monoclinic La₂Mn₂C₃ (C2/m)
functional: r²SCAN
resistivity times mean free path along worst axis: 35.2 ×10⁻¹⁶ Ω m²

orthorhombic PdPtCuGa (Pmmm)
functional: r²SCAN
resistivity times mean free path along worst axis: 29.3 ×10⁻¹⁶ Ω m²

YZr5 (Cm)
functional: r²SCAN
resistivity times mean free path along worst axis: 24.0 ×10⁻¹⁶ Ω m²

orthorhombic Nb₆V₃Ni₃C₂ (Imm2)
functional: r²SCAN
resistivity times mean free path along worst axis: 56.7 ×10⁻¹⁶ Ω m²

tetragonal YHfTiIr₂ (I4̄m2)
functional: r²SCAN
resistivity times mean free path along worst axis: 16.7 ×10⁻¹⁶ Ω m²

YAu8Al2 (C2/m)
functional: r²SCAN
resistivity times mean free path along worst axis: 27.0 ×10⁻¹⁶ Ω m²

tetragonal YV₂Ru₂ (I4/mmm)
functional: r²SCAN
resistivity times mean free path along worst axis: 17.5 ×10⁻¹⁶ Ω m²

rhombohedral Au₆Zn₈In (R3̄)
functional: r²SCAN
resistivity times mean free path along worst axis: 13.5 ×10⁻¹⁶ Ω m²